1. CaS2O7 (P-1), electrons: r²SCAN with spin–orbit coupling maximum power factor divided by relaxation time at 300 K 3.4 ×10¹⁰ W/(m K² s), maximum power factor divided by relaxation time at 600 K 9.2 ×10¹⁰ W/(m K² s), maximum power factor divided by relaxation time at 900 K 15 ×10¹⁰ W/(m K² s)
2. cubic Ag3Sn2Ge3P6 (I-43m), hole transport: r²SCAN with spin–orbit coupling (remark: The undoped crystal's own electrons and holes change the coefficient by 10 μV/K or more up to 10¹⁸ per cm³ at 300 K, up to 10²⁰ at 600 K and up to 10²⁰ at 900 K, and the second set's often at heavier doping and lower temperature too. Those values, of which some even have their sign reversed, hang on the gap, and on giving electrons and holes the same relaxation time. r2SCAN usually makes a gap too narrow. HSE06 gives these bands a gap of 0.49 eV) Seebeck coefficient at 600 K and a carrier concentration of 1e+18 cm⁻³ -88 μV/K, Seebeck coefficient at 600 K and a carrier concentration of 1e+19 cm⁻³ 103 μV/K, Seebeck coefficient at 600 K and a carrier concentration of 1e+20 cm⁻³ 260 μV/K, Seebeck coefficient at 600 K and a carrier concentration of 1e+21 cm⁻³ 64 μV/K
3. hexagonal cesium magnesium iodide (P63/mmc): r²SCAN+rVV10 phonon cut-off frequency ν_max 276 cm-1, average phonon wavenumber 89 cm-1, Debye temperature ΘD based on the mean phonon frequency ⟨ω⟩ 170 K, largest phonon DOS gap 42 cm-1, zero-point energy (ZPE) 16.5 meV atom⁻¹, specific heat at constant volume at 298 K 0.227 J/g·K
4. TaO2 (I41/a): r2SCAN low-frequency dielectric constant 30.2
5. La2SnO5 (Pnma): r2SCAN low-frequency dielectric constant 20.3
6. triclinic PrB2O4Cl (P-1): r2SCAN root-mean-square displacement of Pr along one axis at 298 K 0.076 angstrom, root-mean-square displacement of B along one axis at 298 K 0.082 angstrom, root-mean-square displacement of O along one axis at 298 K 0.094 angstrom, root-mean-square displacement of Cl along one axis at 298 K 0.117 angstrom
7. vacancy-ordered double perovskite rubidium hexabromopalladate (Fm-3m): r²SCAN+rVV10 and r²SCAN centre of the most intense infrared absorption band 66 cm-1, band strength A of the most intense IR absorption 163 km/mol, total intensity of the IR-active modes 340 km/mol, frequency of the highest polar LO mode 262 cm-1
8. rhombohedral rubidium beryllium fluoroborate (R32), hole transport: HSE06 with spin–orbit coupling Seebeck coefficient at 300 K and a carrier concentration of 1e+18 cm⁻³ 717 μV/K, Seebeck coefficient at 300 K and a carrier concentration of 1e+19 cm⁻³ 519 μV/K, Seebeck coefficient at 300 K and a carrier concentration of 1e+20 cm⁻³ 321 μV/K, Seebeck coefficient at 300 K and a carrier concentration of 1e+21 cm⁻³ 129 μV/K
9. orthorhombic Cu2MgSiSe2S2 (Fmm2), mobile electrons: HSE06 with spin–orbit coupling maximum S²σ/τ at 300 K for abs(S) ≥ 100 μV/K 1.9 ×10¹⁰ W/(m K² s), maximum S²σ/τ at 600 K for abs(S) ≥ 100 μV/K 5.4 ×10¹⁰ W/(m K² s)
10. monoclinic Rb6Sn5I6F10 (C2/m): r²SCAN+rVV10 (remark: without LO-TO splitting) highest Γ-point phonon frequency 462 cm-1
11. Li2MnO2 (P-3m1): HSE06 ε_inf 3.44, refractive index n 1.86, Δn 0.039, reflectance in the transparent region below the gap 0.090, electronic contribution to the polarizability 4.91 Å³ per formula unit
12. orthorhombic SrCaMgP2 (Cmc21), at 600 K: r²SCAN+rVV10 lattice thermal conductivity 1.8 W/(m·K), κL (isotopically pure) 1.8 W/(m·K), lattice thermal conductivity κL for 100 nm grains 1.4 W/(m·K), lattice heat diffusivity 1.1 mm²/s, heat capacity at constant volume (Cv) 1.64 MJ/(m³ K), heat-capacity-weighted mean anharmonic linewidth relative to frequency (%) 3.5
13. Eu2TiO5 (Pnma), at 300 K: r2SCAN phonon frequency at which cumulative κ_lat reaches 50% of the total 48 cm-1, phonon frequency at which cumulative κ_lat reaches 90% of the total 159 cm-1
14. α-chromium(III) phosphate: r²SCAN+U u_rms(O) along a at 298 K 0.081 angstrom, rms displacement of O along the b axis at 298 K 0.072 angstrom, rms vibrational amplitude of oxygen in the c direction at 298 K 0.076 angstrom
15. paraelectric antimony sulfide iodide: r²SCAN+rVV10 powder SHG coefficient 0.00 pm/V, maximum SHG coefficient d for parallel pump and harmonic polarizations 0.00 pm/V
16. orthorhombic BaB2Se6 (Cmce), at 300 K: r2SCAN phonon frequency at 50% of cumulative κ_lat (grain size 100 nm) 45 cm-1, phonon frequency at 90% of cumulative κ_lat (grain size 100 nm) 168 cm-1